Calculated properties

Task: estimate the DFT-PBEsol result for Hf2Ni4ZnGa (space group P-3m1) (-0.8% uniaxial strain along [1-100]).
Answer: volume per atom 13.8 Å³/atom

Q: What does DFT-PBEsol give for rhombohedral WHfAg2O6 (space group R3)?
A: The volume per atom is 13.3 Å³/atom.